| compound | symmetry | functional | result |
|---|---|---|---|
| SrPd2As2P2 | Immm | vdW-DF-C09 | Debye temperature from elastic constants 203.3 K |
| CdAl₄AsP₃S | Pm | PBEsol+D3(BJ) | conduction-band effective mass 0.34 m0 |